Calculated properties

the reaction Cu(P(CH3)3)* → Cu* + P(CH3)3* on Al-terminated θ-CuAl2(001) precovered with 10.9 Al per nm², 1.46 nm² cell; RPBE//rev-vdW-DF2 (remark: this method puts whole depositions too far uphill); reaction energy E<sub>rxn</sub>, non-interacting separate adsorbates: -0.17 eV
the reaction cyclo[C(CC)CCH(O)CHCHCH]* → cyclo[C(CC)CCH(O)CCHCH]* + H* on Mo(111); r2SCAN+rVV10//rev-vdW-DF2 (remark: not checked against measurements); reaction energy E<sub>rxn</sub>, non-interacting separate adsorbates: 0.22 eV
bare Ru(0001), reaction [C5H5N]* + Ru(tmm)(CO)3 → [C5H5N]Ru(tmm)(CO)2* + CO (Ru(tmm)(CO)3 = tricarbonyl(trimethylenemethane)ruthenium) at a full inhibitor layer of pyridine (bound by pyridine → pyridine*; 2.5 per nm²), 1.57 nm² cell; r2SCAN+rVV10 (remark: not checked against measurements); ΔE, separated reactants → adsorbed products: 0.47 eV; ΔE, separated reactants → separated products: 0.63 eV
step Si<sub>2</sub>H<sub>6</sub>* + Br* → SiH<sub>3</sub>SiH<sub>2</sub>* + HBr* on the Si-terminated (111) facet of the C54 phase of TiSi<sub>2</sub>; rev-vdW-DF2 (remark: not checked against measurements); reaction energy E<sub>rxn</sub>, non-interacting separate adsorbates: 0.86 eV
breakup of surface-bound CCN into adsorbed CN and a C adatom on the Si-terminated (011) face of PtSi (unit cell edges b < a < c); rev-vdW-DF2 (remark: not checked against measurements); reaction energy E<sub>rxn</sub>, non-interacting separate adsorbates: 0.99 eV
Al(CH<sub>3</sub>)<sub>3</sub>Cl* dissociation into Al(CH<sub>3</sub>)<sub>2</sub>Cl* and CH<sub>3</sub>* on W(110); r2SCAN+rVV10//rev-vdW-DF2 (remark: this method puts whole depositions too far uphill; a bond is so stretched that an adsorbate may be little more than its pieces); reaction energy E<sub>rxn</sub>, non-interacting separate adsorbates: -0.30 eV
AlCl<sub>2</sub>* → AlCl* + Cl* on Rh(111); rev-vdW-DF2 (remark: this method puts whole depositions too far uphill); reaction energy E<sub>rxn</sub>, non-interacting separate adsorbates: -0.22 eV
reaction Ni(tmeda)Cl2* → Ni(CH3N(CH2)CH2CH2N(CH3)CH3)Cl2* + H* on Ni/Si-terminated NiSi(111), tmeda: tetramethylethylenediamine; optB88-vdW//rev-vdW-DF2 (remark: this method puts whole depositions too far uphill); reaction energy E<sub>rxn</sub>, non-interacting separate adsorbates: -1.60 eV
elementary step CH<sub>2</sub>C(CH)CH<sub>2</sub>* → CH<sub>2</sub>C(C)CH<sub>2</sub>* + H* on the N-terminated (10-11) surface of ε-phase TaN; r2SCAN+rVV10//rev-vdW-DF2 (remark: not checked against measurements); reaction energy E<sub>rxn</sub>, non-interacting separate adsorbates: -0.23 eV
amorphous SiO<sub>2</sub> with 4.1 OH per 100 Å² of surface, reaction O-H* + MoO2Cl2 → O-MoO2Cl* + HCl at a full inhibitor layer of butylphosphonic acid (bound by BuPO3H2 + OH* → PC4H10O3* + H2O; 3.4 per nm²), less one molecule per cell,, 1.45 nm² cell; HSE06-D3(BJ)//r2SCAN+rVV10 (remark: not checked against measurements; one patch of a glass that a learned potential made; the slab has a lower form); ΔE, separated reactants → adsorbed products: -0.47 eV
hydrogenated a-SiCN containing 21 atom % H (Si<sub>46</sub>N<sub>32</sub>C<sub>26</sub>H<sub>28</sub> supercell), reaction Si-N + NH3 → Si-NH2 + H-N of one molecule with one Si-N bond, at one 1.81 Å bond picked as typical, with the attacked Si bonded to 3 N and 1 C, and the leaving N to 3 Si at angles of 113° and 121° to the bond; PBE0-D3(BJ) on r2SCAN+rVV10 geometries (remark: the same calculation in r2SCAN+rVV10 missed its lab check on reaction energies; the glass is a bond-switching model; other bonds change too; this glass's gap and easiest reactions may be those of defects); E(product) − E(empty glass) − E(free molecule): 1.49 eV
amorphous Si2N2O, reaction Si-O + H2 → Si-H + H-O of one molecule with one Si-O bond, at one 1.65 Å bond picked as typical, with the attacked Si bonded to 1 O and 3 N, and the leaving O to 2 Si at an angle of 115° to the bond; r2SCAN+rVV10 (remark: this method missed its lab check on reaction energies; a learned potential made the glass; other bonds change too); E(product) − E(empty glass) − E(free molecule): 2.21 eV
CH<sub>2</sub>* → CH* + H* on Ir(111); RPBE//rev-vdW-DF2 (remark: not checked against measurements); reaction energy E<sub>rxn</sub>, non-interacting separate adsorbates: -0.67 eV
Si(111) covered by 1 ML Cl (one per top Si atom), etch step (*Si)3SiCl + Cl2(g) → (*Si)2SiCl2 + *SiCl (Cl2 breaking the Si-Si back bond), 1.15 nm² cell; r2SCAN+rVV10 (remark: not checked against measurements; an adsorbed atom ends beneath the surface); reaction energy ΔE = E(product) − E(separated reactants), most favorable site found: 0.53 eV
splitting of adsorbed SiH into hydrogen and silicon adatoms on the IrSi(011) face terminated by its silicon layer (axes chosen so that b < a < c); RPBE//rev-vdW-DF2 (remark: not checked against measurements); reaction energy E<sub>rxn</sub>, non-interacting separate adsorbates: -0.03 eV
the reaction Ti(CH2)Cl3* → TiCl3* + CH2* on Al-terminated Al3Ti(110); r2SCAN+rVV10//rev-vdW-DF2 (remark: this method puts whole depositions too far uphill; may include the slab's own magnetism); reaction energy E<sub>rxn</sub>, non-interacting separate adsorbates: 0.00 eV
reaction TiCpCl2* → TiCpCl* + Cl* on N/Ti-terminated TiN(100); rev-vdW-DF2 (remark: this method puts whole depositions too far uphill); reaction energy E<sub>rxn</sub>, non-interacting separate adsorbates: 0.60 eV
clean Pt(111), reaction MoOCl4 → MoOCl3* + Cl*, 1.07 nm² cell; optB88-vdW//r2SCAN+rVV10 (remark: not checked against measurements; its electronic state is in doubt); ΔE, separated reactants → adsorbed products: -2.05 eV
dissociation of adsorbed CH<sub>3</sub>C(CH<sub>2</sub>)N into adsorbed CH<sub>3</sub>C(CH)N and H on the Al/Ni-terminated NiAl(110) surface; rev-vdW-DF2 (remark: not checked against measurements); reaction energy E<sub>rxn</sub>, non-interacting separate adsorbates: 0.14 eV
reaction of surface-bound NH<sub>3</sub> with one bromine adatom to yield NH<sub>2</sub> and HBr, both adsorbed, on the Si-terminated (210) face of TiSi (b axis shortest, a axis longest); RPBE//rev-vdW-DF2 (remark: not checked against measurements); reaction energy E<sub>rxn</sub>, non-interacting separate adsorbates: 1.58 eV
amorphous SiBCN with 8% H (modelled as Si28B24N54C8H10), reaction Si-C + NH3 → Si-NH2 + H-C of one molecule with one Si-C bond, lowest found in a search over such bonds; r2SCAN+rVV10 (remark: this method missed its lab check on reaction energies; the glass is a bond-switching model; this glass's gap and easiest reactions may be those of defects; the attacked bond doesn't fully break); E(product) − E(empty glass) − E(free molecule): -2.55 eV
CH<sub>3</sub>CH<sub>2</sub>C* → CH<sub>3</sub>CHC* + H* on the Al-terminated RuAl(100) surface; rev-vdW-DF2 (remark: not checked against measurements); reaction energy E<sub>rxn</sub>, non-interacting separate adsorbates: 0.09 eV
elementary step cyclo[CH(SiCl<sub>2</sub>)CHCHCHCH]* → cyclo[CH(SiCl)CHCHCHCH]* + Cl* over Si-terminated RhSi(011) (MnP structure, lattice parameters b < a < c); rev-vdW-DF2 (remark: not checked against measurements); reaction energy E<sub>rxn</sub>, non-interacting separate adsorbates: 0.11 eV
β-Mo<sub>2</sub>N(001) surface reaction MoO(NH)Cl(ad) + H(ad) → MoO(NH)(ad) + HCl(ad) (Mo/N termination); optB88-vdW//rev-vdW-DF2 (remark: this method puts whole depositions too far uphill); reaction energy E<sub>rxn</sub>, non-interacting separate adsorbates: 1.52 eV
fluorinated wurtzite ZnO (10-10) surface with an F coverage of 11.9 nm⁻², ligand transfer F* + Si(CH3)3(NMe2) → NMe2* + SiF(CH3)3, which hands NMe2 to a top Zn atom (originally bonded to 4 F and 1 O), 1.34 nm² cell; HSE06-D3(BJ)//r2SCAN+rVV10 (remark: not checked against measurements; its electronic state is in doubt; the path was followed in a higher electronic state; the surface is metastable, as it has a lower form); energy of the adsorbed products relative to the separated reactants, before desorption: -0.22 eV
surface reaction Al(C<sub>2</sub>H<sub>5</sub>)<sub>3</sub>(ads) + RhF<sub>6</sub>(ads) → Al(C<sub>2</sub>H<sub>5</sub>)<sub>3</sub>F(ads) + RhF<sub>5</sub>(ads) on Al/Rh-terminated RhAl(110); RPBE//rev-vdW-DF2 (remark: this method puts whole depositions too far uphill; a bond is so stretched that an adsorbate may be little more than its pieces); reaction energy E<sub>rxn</sub>, non-interacting separate adsorbates: -3.38 eV
reaction dmap* + H2O* → Hdmap* + OH* on Cu(111), Hdmap: 1-dimethylamino-2-propanol, dmap: 1-dimethylamino-2-propoxide; RPBE//rev-vdW-DF2 (remark: not checked against measurements); reaction energy E<sub>rxn</sub>, non-interacting separate adsorbates: 0.20 eV
m-ZrO<sub>2</sub>(-111) hydroxylated with 4.5 bridging OH nm⁻², reaction EtOH → OEt* + H* (by O-H scission; EtOH = ethanol), 1.33 nm² cell; optB88-vdW//r2SCAN+rVV10 (remark: not checked against measurements); ΔE, separated reactants → adsorbed products: -0.95 eV
Y<sub>2</sub>Si<sub>2</sub>O<sub>7</sub> in the amorphous state, reaction Si-O + H2O → Si-OH + H-O of one molecule with one Si-O bond, at one 1.66 Å bond picked as typical, with the attacked Si bonded to 4 O, and the leaving O to 1 Si and 2 Y at angles of 99° and 126° to the bond; r2SCAN+rVV10 (remark: this method missed its lab check on reaction energies; a learned potential made the glass; other bonds change too; the search is unsure in glasses with a metal); E(product) − E(empty glass) − E(free molecule): 0.64 eV
B/P co-doped amorphous silica (3 B and 2 P per 14 Si, Si<sub>28</sub>B<sub>6</sub>P<sub>4</sub>O<sub>75</sub> supercell), reaction Si-O + H2O → Si-OH + H-O of one molecule with one Si-O bond, at one 1.65 Å bond picked for a low product, with the attacked Si bonded to 4 O, and the leaving O to 1 P and 1 Si at an angle of 137° to the bond; PBE0-D3(BJ) on r2SCAN+rVV10 geometries (remark: the same calculation in r2SCAN+rVV10 missed its lab check on reaction energies; the glass is a bond-switching model); E(product) − E(empty glass) − E(free molecule): -0.68 eV
surface reaction AlI<sub>2</sub>(ads) + CoCl<sub>2</sub>(ads) → AlClI<sub>2</sub>(ads) + CoCl(ads) on Al/Co-terminated CoAl(110); optB88-vdW//rev-vdW-DF2 (remark: this method puts whole depositions too far uphill; a bond is so stretched that an adsorbate may be little more than its pieces; an adsorbate has partly split; the program warned about an electronic state); reaction energy E<sub>rxn</sub>, non-interacting separate adsorbates: -0.71 eV
Cl-terminated Si<sub>0.5</sub>Ge<sub>0.5</sub>(100)-(2×1) surface with one Cl per dimer atom, etch step (*Ge)(*Si)SiCl2 → the surface without it + SiCl2(g) (SiCl2 leaving; once the site has reacted with 1 HCl), 1.22 nm² cell; r2SCAN+rVV10 (remark: not checked against measurements; includes the strain of a crowded layer; one random arrangement of the alloy; the product is barely a minimum); energy of reaction to the adsorbed products, desorption energy not included: 2.15 eV